DFT results

r2SCAN predicts that Sn$_{Al}$ (site 2 of 2) in D022 Al$_3$V (1 in 27) has a unit cell dimension a of 3.765 angstrom, a c-axis lattice parameter of 8.264 angstrom, an average distance from the dopant site to its 12 nearest neighbors of 2.806 angstrom and a volumetric strain based on volume per atom of 1.408 %.